First-principles data

## a-SiO2 surface at a coverage of 4.1 Si-CH3 nm⁻², etch step (*O)2Si(CH3)2 + HF(g) + H2O(g) → (*O)SiF(CH3)2 + *OH + H2O(g) (HF breaking the Si-O back bond, with H2O as the proton's relay), at the Si atom initially bonded to two O (1.64, 1.65 Å) and two C (1.84, 1.85 Å), 1.65 Å bond cleaved, 1.45 nm² surface cell
HSE06-D3(BJ)//r2SCAN+rVV10 results
remark: r2SCAN+rVV10 missed its lab check on barriers; may include the release of crowding strain; one patch of a glass that a learned potential made; one site of one small amorphous model
ΔE_TS vs. isolated reactants: 0.36 eV
backward activation energy E_a,b (adsorbed products as reference): 1.16 eV

## amorphous HfO2 with 6.7 OH per nm², reaction [C5H7O2]* + HfCp2Me2 → Me* + [C5H7O2]Hf(C5H5)2Me* (HfCp2Me2 = bis(cyclopentadienyl)dimethylhafnium) at a full inhibitor layer of acetylacetone (enol) (bound by Hacac + OH* → C5H7O2* + H2O; 3.3 per nm²), less one molecule per cell,, 1.19 nm² cell
HSE06-D3(BJ)//r2SCAN+rVV10 results
remark: not checked against measurements; an unconfirmed saddle; one patch of a glass that a learned potential made
saddle-point energy relative to the isolated reactants: 0.79 eV
barrier height measured from the adsorbed state: 1.48 eV

## a-Al2O3 (7.2 OH/nm²), reaction MoCl5 → MoCl4* + Cl* at a full inhibitor layer of hexanethiol (bound by HexSH + OH* → C6H13S* + H2O; 4.5 per nm²), less one molecule per cell,, 1.11 nm² periodic slab model
rev-vdW-DF2//r2SCAN+rVV10 results
remark: not checked against measurements; one patch of a glass that a learned potential made; the slab has a lower form; the top may be a constrained point on the way into the layer
saddle-point energy relative to the isolated reactants: 0.08 eV
barrier height measured from the adsorbed state: 0.80 eV
transition-state energy difference between the inhibited and uninhibited surfaces (inhibited − uninhibited, each at its best site): 1.50 eV

## a-Si3N4 with 4.3 NH2/nm² and 4.3 NH/nm², reaction RuO4 → RuO4* (in which the surface's Si-N bond parts) at a full inhibitor layer of butylamine (bound by BuNH2 → C4H11N*; 1.7 per nm²), less one molecule per cell,, 1.16 nm² periodic slab model
optB88-vdW//r2SCAN+rVV10 results
remark: not checked against measurements; a lower path may exist; from a constrained structure, not a true saddle; its edge-sharing tetrahedra may be unusually reactive; one patch of a glass that a learned potential made; the slab has a lower form
saddle-point energy relative to the isolated reactants: 1.55 eV
transition-state energy difference between the inhibited and uninhibited surfaces (inhibited − uninhibited, each at its best site): 1.36 eV

## clean (0001) facet of Ru, reaction HfCl4 → HfCl3* + Cl* at a full inhibitor layer of bis(dimethylamino)dimethylsilane (bound by SiMe2(NMe2)2 → SiC6H17N2* + ½ H2; 1.9 per nm²), 1.57 nm² periodic slab model
rev-vdW-DF2//r2SCAN+rVV10 results
remark: not checked against measurements; an unconfirmed saddle; the inhibitors move aside, over an unknown barrier
saddle-point energy relative to the isolated reactants: -0.31 eV
barrier height measured from the adsorbed state: 0.32 eV
transition-state energy difference between the inhibited and uninhibited surfaces (inhibited − uninhibited, each at its best site): 2.02 eV

## clean (110) facet of W, reaction Hf(NMe2)4 → C8H23HfN4* + H* (by C-H scission; Hf(NMe2)4 = tetrakis(dimethylamido)hafnium) at a full inhibitor layer of butylphosphonic acid (bound by BuPO3H2 → PC4H10O3* + ½ H2; 5.4 per nm²), 1.48 nm² periodic slab model
optB88-vdW//r2SCAN+rVV10 results
remark: not checked against measurements; a structure isn't fully relaxed; from a constrained structure, not a true saddle
saddle-point energy relative to the isolated reactants: 8.02 eV
barrier height measured from the adsorbed state: 9.00 eV
transition-state energy difference between the inhibited and uninhibited surfaces (inhibited − uninhibited, each at its best site): 10.95 eV

## clean (111) facet of Cu, reaction [C2H5S]* + HfCl4 → Cl* + [C2H5S]HfCl3 at a full inhibitor layer of ethanethiol (bound by EtSH → C2H5S* + ½ H2; 6.1 per nm²), 1.48 nm² periodic slab model
r2SCAN+rVV10 results
remark: not checked against measurements; a lower path may exist; the top may be a constrained point on the way into the layer
saddle-point energy relative to the isolated reactants: 0.75 eV